Computed values

According to DFT (PBEsol), CoPtNiAl3 (P4mm, #99) has a bulk modulus of 190 GPa.
At the HSE06 hybrid DFT level, Mg2Cd3S5 (R3m, #160) (pressure: 1 GPa) shows a calculated band gap of 2.76 eV.
According to DFT (PBEsol), TiPt5 (Cmmm, #65) has a lowest optical phonon at the zone centre (negative if imaginary) of 97.12 cm⁻¹.
According to DFT (PBEsol), MgZr2Rh (P4mm, #99) has a bulk modulus of 99 GPa.
At the r2SCAN meta-GGA level, Fr2PdH6 (Fm-3m, #225) shows a volume of 21.5 Å³/atom.
At the HSE06 hybrid DFT level, ZnAgIn (P4/nmm, #129) (keeping the AuAgIn lattice) shows a calculated band gap of 0.00 eV.
According to SevenNet-l3i5 (machine-learned potential), SrOs2O6 (P-31m, #162) has a volume of 14.4 Å³/atom.
At the vdW-DF3-opt2 level, WSi (P4/nmm, #129) (remark: without LO-TO splitting) shows a top optical phonon of 376 cm-1.
According to HSE06 hybrid DFT, Nb5Al (Cmmm, #65) has a calculated band gap of 0.00 eV.
According to MACE-MPA-0+D3(BJ) (machine-learned potential), CaHfN2 (I-42d, #122) (remark: doubtful: it relaxed to a cell whose proportions differ from the given one's by over 8%) has a bulk modulus of 119 GPa.
At the PET-OMAD-S (machine-learned potential) level, MgCdZn2O4 (Amm2, #38) shows a shear modulus (Hill average) of 27.32 GPa, a Young's modulus (Hill average) of 75.83 GPa, a Poisson's ratio (Hill average) of 0.388, a longitudinal speed of sound in a polycrystal of 5.395 km/s, a transverse speed of sound in a polycrystal of 2.308 km/s and an elastic Debye temperature of 326.8 K.
At the r2SCAN meta-GGA level, GaAlN2 (P4/nmm, #129) (pressure: 2 GPa) (remark: without LO-TO splitting) shows a top optical phonon of 758 cm-1.
At the r2SCAN+SOC level, AgIn5 (P4/mmm, #123) shows an energy of formation of 0.01 eV/atom.
At the HSE06 hybrid DFT level, MnZn2CoSe4 (P-42m) shows a largest spin moment on one atom of 4.416 μB.
At the HSE06 hybrid DFT level, antiperovskite Ca3SnO shows a calculated band gap of 0.44 eV.
According to HSE06+BSE, wurtzite gallium(III) nitride (uniaxial strain ∥ [1-100]: +1.2%) has a refractive index at 589 nm with excitons of 2.472. When unstrained GaN (wurtzite, P63mc) is measured, the refractive index is 2.5.
According to PET-MAD-S 1.6 (machine-learned potential), LiInSe2 (LISe) (P-4m2, #115) has a volume of 26.1 Å³/atom.
According to DFT (PBEsol), Nb3Mo3IrAl (R3) has a bulk modulus of 234 GPa.
According to N12-SX, Ge3Si2C (I-4m2, #119) (remark: doubtful) has a calculated smallest direct gap of 0.329 eV.
At the DFT (PBEsol) level, InGa4P2As3 (R3m, #160) shows a transverse speed of sound in a polycrystal of 2.892 km/s and an elastic Debye temperature of 338.0 K.
At the PBEsol+D3(BJ) level, MgZnO2 (R-3m, #166) shows an energy of formation of -2.27 eV/atom.
According to r2SCAN meta-GGA, Mg3TaN3 (Cmcm, #63) (+2% biaxial strain parallel to (100), zero out-of-plane strain) has an energy relative to the unstrained cell of 6.199 meV/atom and a mean in-plane stress, positive in tension of 3.362 GPa.
According to HLE17, Mg2AgGaSe4 (I-42m, #121) has a mean electron mass of 0.23 m_e.
According to DD-RSH-CAM, HfZr2C3 (P3m1) has a calculated smallest direct gap of 0.839 eV.
According to DFT (PBEsol), Ti6AlGaC2 (Fm-3m, #225) has a density of states within about 0.4 eV of the Fermi level of 0.650 states/eV per atom, a shear modulus (Hill average) of 108.0 GPa, a Young's modulus (Hill average) of 265.9 GPa, a highest zone-centre vibration of the computed cell of 716.4 cm⁻¹, an energy of mixing from Ti3AlC and Ti3GaC in the Pm-3m structure of 0.702 meV/atom and a Poisson's ratio (Hill average) of 0.231.
At the HSE06 hybrid DFT level, NaICl2 (C2/c, #15) (biaxial ε_∥ = +1%, (001) plane) shows a volume of 32.5 Å³/atom.
At the DFT (PBEsol) level, Y4Sc2C3 (C2/m) shows a volume of 20.7 Å³/atom.
According to SevenNet-0 (machine-learned potential), La2RuCu3 (R-3m, #166) (remark: without LO-TO splitting) has a top optical phonon of 168 cm-1.
According to HSEsol, NbZr2C (Cmcm, #63) (biaxial ε_∥ = +3%, (010) plane) has a lowest optical phonon at the zone centre (negative if imaginary) of -54.02 cm⁻¹.
According to HSE06+D3, C2F4 (tetrafluoroethene) (P21/c, #14) (pressure: 2 GPa) (remark: without LO-TO splitting) has a top optical phonon of 1963 cm-1.
At the SevenNet-0 (machine-learned potential) level, Mg2CdBN3 (P63/mmc) shows an energy of formation of -0.55 eV/atom.
At the DFT (PBEsol) level, NaAgSe (P63/mmc, #194) (remark: without LO-TO splitting) shows a top optical phonon of 178 cm-1.